Computed values

N on C's site next to S on C's site in C [Fd-3m] (charge 0, spin 1/2, about Cs symmetry, nucleus: S with 3 C at 1.67 to 1.77 Å, part of the defect and with the most spin) was studied in r2SCAN on HSE06 geometries (remark: this charge is never the stable one; the isotropic part lacks core polarization), where its isotropic ³³S hyperfine constant equals 11.7 MHz and its anisotropic ³³S hyperfine parameter b (A∥ = a + 2b) equals 20.8 MHz.
The band of the antisymmetric C-H stretch of CH3 bonded to Pt (2 modes per cell) at the reacting site after the step Pt(MeCp)Me3 → Pt(MeCp)Me2* + Me* on bare Mo(110) (1.1 nm² cell) was studied in r2SCAN+rVV10 (remark: not checked against measurements; other bonds also changed, which the equation doesn't show; the product may have lower forms), where its IR intensity per cell with the field normal to the surface equals 1.6 km/mol.
Within PBEsol, interstitial Mn in zinc-blende ZnS [F-43m] (in the lowest form on its migration path) (remark: not checked against measurements) is found to have a relaxation volume (charge state +2, electron reservoir at the VBM) of 22.0 Å³ and a defect relaxation volume in charge state +2 at EF = E_CBM of 39.5 Å³.
Within RPBE, Sb at the coincidence boundary between Mo (110) and TiN (001) (0.84 nm² of interface per solute atom, surface cell ratio 12:10, relative rotation 26.2°, residual TiN strain -1.9% / -4.1%) (remark: the same calculation in r2SCAN missed its lab check; an idealized interface, with no sites tried inside the TiN; the fracture surfaces are metastable) is found to have an effect of solute on work of separation, per solute atom, Rice-Wang (positive = cohesion-enhancing, negative = embrittling), TiN-side fracture surface carrying the solute of 0.53 eV.
Within HSE06-D3(BJ) on r2SCAN+rVV10 geometries, an antiparallel bilayer of CdI2-type ZnBr2 on ZrSe2 midway between AbC AcB and AbC BaC stacking (site order bottom to top, uppercase = anion, coherently strained layers) (remark: not checked against measurements; sensitive to the layer spacing, which this method didn't relax) is found to have an energy measured from that of the AbC AcB stacking sequence of 23.63 meV per unit cell.
An ordered monolayer of the carboxylic acid C11H5F17O2 (R-COOH → RCOO* + H*, R = 1H,1H,2H,2H-perfluorodecyl, H* on a surface anion) on bare (10-10) surface of GaN (2.03 molecules/nm², 1 per cell) was studied in BEEF-vdW on rev-vdW-DF2 geometries (remark: this kind of calculation missed its lab check; such changes were mostly too negative), where its ΔWF upon coating (vacuum-level offset, band bending not included) equals -0.35 eV.
the gas-phase abstraction NbH3Cp2 + NH2 → NbH2Cp2 + NH3 was studied in transition-state theory with Eckart tunneling on PW6B95-D3(BJ)//ωB97X-D3(BJ) (remark: not checked against measurements; overstated, as the saddle lies below the reactants), where its common logarithm of the high-pressure limiting rate coefficient in cm³ molecule⁻¹ s⁻¹ at 100 °C equals -11.0, its common logarithm of the high-pressure limiting rate coefficient in cm³ molecule⁻¹ s⁻¹ at 200 °C equals -11.3, its common logarithm of the high-pressure limiting rate coefficient in cm³ molecule⁻¹ s⁻¹ at 300 °C equals -11.5 and its common logarithm of the high-pressure limiting rate coefficient in cm³ molecule⁻¹ s⁻¹ at 400 °C equals -11.6.
One H2O molecule in amorphous CaMgSi2O6 (at one cell's lowest site, centred 0.99 Å from the nearest atom of the undisturbed glass, closest contact H to O 1.41 Å) was studied in r2SCAN on r2SCAN+rVV10 geometries (remark: not checked against measurements; a learned potential made the glass; bonds of the glass change; for the intact gas, which may also react with the glass), where its dissolution energy (referenced to the free gas, negative if favorable) equals -1.03 eV.
Within rev-vdW-DF2, the band of the bend of OH bonded to Si (mixed with the Si-O stretch of OH bonded to Si; motion of the slab's own bonds; the lower in wavenumber of 2 such; 2 modes per cell) at the reacting site after the step La-O-H* + HfCl4 → La-O-HfCl3* + HCl (earlier: LaCp3 binds at O-H and loses Cp as CpH, then H2O replaces the grafted group's Cp with OH, releasing CpH (twice)) on α-cristobalite SiO2(101) with 4.9 single silanols per nm² (1.6 nm² cell) (remark: such values missed their lab check in r2SCAN+rVV10; the product may have lower forms; less sure, as it couples to atoms that were held) is found to have an intensity-weighted ⟨ν̃_harm⟩ of 831 cm^-1.
One Cl atom captured by the C monovacancy in WC [P-6m2] (6 W and 8 C around the chlorine atom) was studied in r²SCAN, where its shortest chlorine-tungsten distance equals 2.31 angstrom, its shortest chlorine-carbon distance equals 2.84 angstrom and its Cl–vacancy distance (vacancy on the nearest ideal C site) equals 0.00 angstrom.
The band of the O-H stretch of OH bonded to Ga (one mode per cell) at the reacting site before the step O-SiH2(NEt2)* + H2O → O-SiH2(OH)* + HNEt2 (earlier: SiH2(NEt2)2 binds at O-H and loses NEt2 as HNEt2) on amorphous InGaZnO4 with 6.9 OH/nm² (simulation cell of 1.2 nm²) was studied in rev-vdW-DF2 (remark: one small patch, and a learned potential made the glass), where its average bond length for the stretching mode equals 0.974 angstrom.
Within optB88-vdW on rev-vdW-DF2 geometries, an ordered monolayer of the amine C6H7N (R-NH2 → RNH2*, R = phenyl) on bare θ-TaN(0001), ending in Ta (remark: this kind of calculation missed its lab check; at one density or more, a ring has leant over, and binds through its carbons) is found to have a surface density that minimises the energy per adsorbed molecule (3.36, 3.84 and 4.48 compared) of 3.36 molecules/nm².
Within LAK on r2SCAN geometries, Cl_O-doped MgZnO2 (Pmc2_1, 1.56% of O sites, 6.6×10^20 cm^-3) (ordered alloy, periodic array of neutral dopants, site beside 2 Mg and 2 Zn, at the undoped r2SCAN lattice, site symmetry m, no spin-orbit coupling) (remark: not checked against measurements; another form is close in energy, and other methods may prefer it) is found to have an EV(doped) − EV(undoped) with the host cores aligned of -0.023 eV, a Bloch character retained by the valence band edge of 96 %, a Cl character of the VBM of 0.1 %, a host-core-aligned shift of the conduction band minimum (CBM) with doping of 0.011 eV, a spectral weight PKm(k) of the conduction band edge state of 99 % and a CBM weight on Cl of 0.7 %.
Within r2SCAN on HSE06 geometries, a Nb–F defect pair (Nb_Zr–F_O) in monoclinic ZrO2 [P21/c] (charge 0, spin 1, on the O site with 3 Zr at a mean 2.09 Å, about C1 symmetry, nucleus: Zr with 7 O at 2.06 to 2.27 Å, 3.38 Å from the atom with the most spin) (remark: hardly checked against measurements for such a metal; the isotropic part is numerically unsure by about 3 MHz; the isotropic part lacks core polarization; in a test radical the isotropic part was over 25% off the all-electron value) is found to have an isotropic component of the ⁹¹Zr hyperfine tensor of -3.43 MHz.
Within r2SCAN ΔSCF on r2SCAN+rVV10 geometries, a C atom (bonded to 3 H and Al; C-Al 1.93 Å) of intact adsorbed AlMe2Cl on a-HfO2 (6.7 F/nm²) (0.84 nm⁻² coverage) (remark: its lab check passed, but had no case like this; one small patch, and a learned potential made the glass; the surface is metastable, as it has a lower form) is found to have a C 1s binding energy (referenced to the vacuum level of the adsorbate-free surface, calibrated to one measured line) of 288.26 eV.
Within LAK on r2SCAN geometries, an O atom (bonded to 2 Ga and 1 Zn; 2.85 Å from the defect) at interstitial H (charge -1; as a hydroxyl; nearest metals Ga at 2.3 Å, Ga at 2.4 Å, Ga at 2.6 Å, Ga at 2.7 Å and Zn at 3.1 Å) in amorphous Ga-Zn-O with Ga:Zn = 5:1 (remark: such values missed their lab check; a learned potential made the glass; metals trap two of the electrons) is found to have a nuclear quadrupole coupling constant C_Q of ¹⁷O of 5.26 MHz.
A Mg–Mg defect pair (Mg_Al–Mg_Al) in AlN (defect charge +1, electron spin 3/2, point symmetry ~C1) was studied in PBEsol on HSE06 geometries (remark: not a gapped ground state in this method), where its spin population summed over all Al atoms equals 0.05 electrons, its spin population summed over all Mg atoms equals 0.07 electrons and its spin population summed over all N atoms equals 2.88 electrons.
A Hf atom (bonded to 6 O at 2.00 to 2.34 Å and 1 Cl at 2.62 Å; bonded to the added Cl; 2.9 Å into the orthorhombic Hf0.5Zr0.5O2 from the electrode's outer plane that the polarization points towards) at interstitial Cl (1.5 Å into the orthorhombic Hf0.5Zr0.5O2 from the electrode's outer plane that the polarization points towards) in a stack of orthorhombic Hf0.5Zr0.5O2 thin film between (111)-oriented TiN electrodes, with 5.6 additional oxygen atoms per square nanometer was studied in LAK ΔSCF on r2SCAN geometries (remark: atoms' shifts narrowly missed their lab check; one small model of the interface; the oxide has a head-to-head domain wall; includes a wider rearrangement of the stack; atoms move off their sites; a final state screened by an electron from the metal, up to 1 eV under the poorly screened one; the oxide's binding energies are probably too high), where its Hf 4f XPS binding energy difference (solid vs. Fermi level minus gas-phase HfF4 vs. vacuum level) equals -8.06 eV.
Diffusion of interstitial In in IrO2 [P42/mnm] was studied in r²SCAN (remark: not checked against measurements; a structure wasn't relaxed in its final electronic state; too small to resolve in some methods), where its migration energy along [001] equals 0.08 eV and its barrier to long-range 3D migration equals 1.41 eV.
Within r2SCAN ΔSCF, the nearest metal to an H on metal at interstitial H (charge -1) in a-In–Ga–Zn–O with cation ratio In:Ga:Zn = 2:1:3 (remark: not checked against measurements; a learned potential made the glass; without the cell's charged background, about 0.2 eV higher per unit of positive charge; some sites aren't minima in HSE06; some sites include a lasting rearrangement of the glass; most sites probably have a lower form) is found to have an average Zn 2p binding energy shift for 17 sites occupied by Zn, with respect to the Zn average in the defect-free film of 0.11 eV, a lowest Zn 2p chemical shift from the mean zinc binding energy in the defect-free film (17 sites where the atom is zinc) of -0.52 eV and a highest Zn 2p core-level shift among 17 Zn sites, relative to the mean Zn 2p binding energy of the defect-free film of 0.65 eV.
Mn on the Ga site in GaP (charge 0, spin 2, about C3v symmetry, nucleus: Ga with 4 P at 2.36 to 2.37 Å, 3.86 Å from the atom with the most spin, mean of 3 alike) was studied in HSE06 (remark: the isotropic part lacks core polarization), where its ⁶⁹Ga A-tensor eigenvalue of least magnitude equals 20.2 MHz, its ⁶⁹Ga principal hyperfine coupling constant (second largest in magnitude) equals 20.4 MHz and its principal value of A(⁶⁹Ga) with the greatest magnitude equals 22.4 MHz.
substitutionally In-doped w-CdS (P6₃mc), In_Cd at 1.39% site fraction of the Cd sublattice, 2.8×10²⁰ cm⁻³ (periodically repeated neutral impurity, at the pure host's r2SCAN+rVV10 lattice constants, SOC not included) was studied in TASK on r2SCAN geometries (remark: the same calculation in HSE06 missed its lab check), where its EF − E_VBM equals 3.240 eV, its increase in the optical gap ΔEg,opt equals 0.547 eV, its m*e,opt equals 0.373 m_e and its ħω_p equals 1.01 eV.
Within HSE06, a Ga vacancy near the interface of SiO2 on the polar faces of Al0.25Ga0.75N (5.8 Å into the Al0.25Ga0.75N from interface 1, the metal face, (0001), of Al0.25Ga0.75N against SiO2, at a site bonded to 4 N) (remark: one site in one model) is found to have a total spin magnetization in charge state -1 of 2 μ_B, a shortest N···N separation across the vacancy, charge state -1 of 3.54 angstrom and a highest Hirshfeld atomic spin density, on N, q = -1 of 0.76 μ_B.
Within r²SCAN, a Zn atom (bonded to 4 O; 1.92 Å from the defect) at an O vacancy (charge +2; the missing O was bonded to 4 Zn; nearest metals Zn at 1.9 Å, Zn at 2.2 Å, Zn at 2.5 Å, Zn at 2.5 Å and Zn at 3.3 Å) in amorphous In-Zn-O with In:Zn = 1:5 (remark: not checked against measurements; a learned potential made the glass; without the cell's charged background, about 0.2 eV higher per unit of positive charge; with the core hole its sign may differ) is found to have an initial-state zinc 1s core-electron binding energy minus its mean value in the film without defects of 0.72 eV and a change in the atom's initial-state Zn 1s binding energy on introducing the defect of 0.58 eV.
The Zn interstitial in zinc-blende Si0.5Ge0.5 (an ordered alloy, charge +1, spin 1/2, about Td symmetry, nucleus: Si with 4 Ge at 2.40 Å, 7.22 Å from the atom with the most spin, mean of 4 alike) was studied in r2SCAN on HSE06 geometries, where its ∫(ρ↑ − ρ↓) dV over the atom's Voronoi cell equals 0.001 electrons.
Within HSE06, a Mg–Mg defect pair (Mg_Al–Mg_Al) in α-Al2O3 (charge 0, spin 1, about Ci symmetry, nucleus: O with 3 Al at 1.82 to 1.94 Å and 1 Mg at 1.94 Å, 2.86 Å from the atom with the most spin, mean of 2 alike) is found to have a ¹⁷O principal hyperfine coupling constant (smallest in magnitude) of 0.90 MHz, a principal component of A(¹⁷O) with the second-largest magnitude of 1.83 MHz, a ¹⁷O HFC principal value Aii (greatest in magnitude) of -6.09 MHz and a core spin-polarisation contribution to A_iso(¹⁷O) of 2.23 MHz.
Within r²SCAN, diffusion of interstitial Br in rhombohedral LaAlO3 [R-3c] (path: the lowest for long-range travel, charge -1) (remark: rough, as the host's stress is far from linear; a rival form or path lies close; an unconfirmed saddle; not checked against measurements) is found to have a minimum eigenvalue of ΔPij = Pij(saddle) − ⟨Pij(ground state)⟩, averaged over orientations, P being the elastic dipole tensor (positive for expansion) of -2.2 eV, an intermediate principal value of the saddle-point elastic dipole tensor relative to the orientation-averaged ground state (positive = expansive) of 2.3 eV and a ΔP_max, largest principal elastic dipole of the transition state after subtracting the orientation-averaged ground-state dipole (positive for dilatation of the crystal) of 3.1 eV.
Within r2SCAN+rVV10, a shorted capacitor of wurtzite Al0.67Sc0.33N (0001) on Pt(111) and under Ti(0001) (8 cation planes thick, ordered alloy with zigzag chains of the rarer cation, fcc Pt and hcp Ti strained to fit the film, single domain, polarized toward the top interface, planes counted from the interface that the polarization points away from) (remark: not checked against measurements; an electrode reconstructed; an interface reacted) is found to have a Fermi-level density of states of cation layer 1 of 0.022 per eV per cation, a Fermi-level density of states of cation layer 2 of 0.0042 per eV per cation, a Fermi-level density of states of cation layer 3 of 0.00043 per eV per cation, a Fermi-level density of states of cation layer 4 of 0.00022 per eV per cation, a Fermi-level density of states of cation layer 5 of 0.00052 per eV per cation and a Fermi-level density of states of cation layer 6 of 0.0060 per eV per cation.
An O atom (bonded to 1 In, 1 Ga and 1 Zn at 1.78 to 2.09 Å) in amorphous In-Ga-Zn oxide (In:Ga:Zn = 1:4:1) (defect-free, quenched sample 5) was studied in HSE06 on r2SCAN geometries (remark: such values missed their lab check; a learned potential made the glass), where its nuclear quadrupole coupling constant C_Q of ¹⁷O equals -4.70 MHz.
The band of the free N-H stretch of hydrogen-bonded NH2 bonded to Hf and Si (the higher in wavenumber of 2 such; one mode per cell) at the reacting site after the step N-HfCl(NH2)2* + NH3 → N-Hf(NH2)3* + HCl (earlier: HfCl4 binds at N-H and loses Cl as HCl, then NH3 replaces the grafted group's Cl with NH2, releasing HCl (twice)) on β-Si3N4(0001) with 6.0 NH2 and 6.0 NH per nm² (1.5 nm² cell) was studied in r2SCAN+rVV10 (remark: such values missed their lab check in r2SCAN+rVV10; the product may have lower forms; rough for a hydrogen-bonded group), where its Morse-corrected vibrational frequency equals 3397 cm^-1.
Within PBE0-D3(BJ)/SMD//B3LYP-D4, the aqueous cleavage of the Si-O bond of Si(CH3)2(OH)-OSi(OH)3 (a cluster model of a low-k organosilicate) by two HF (3 further explicit waters, etchant at 1 mol/L, its parts already together, associative path) (remark: this method missed its lab check) is found to have an activation free energy at 25 °C (largest rise from the reactants or any earlier minimum) of 68.4 kJ/mol and a log10 of the Eyring rate constant per bond (s⁻¹) at 25 °C and 1 M preassociated etchant of 0.8.
An O atom (bonded to 3 In and 1 Zn; 2.74 Å from the defect) at interstitial H (charge -1; as a hydroxyl; nearest metals Zn at 2.6 Å, In at 2.7 Å, Ga at 2.8 Å, In at 2.9 Å and In at 2.9 Å) in a-In–Ga–Zn–O with cation ratio In:Ga:Zn = 5:1:6 was studied in r²SCAN (remark: such values missed their lab check; a learned potential made the glass; it may ionize in a larger cell; metals trap two of the electrons, and in HSE06 such forms are almost never as stable as charge +1), where its nuclear quadrupole coupling constant C_Q of ¹⁷O equals -3.24 MHz and its electric-field-gradient (EFG) asymmetry η equals 0.55.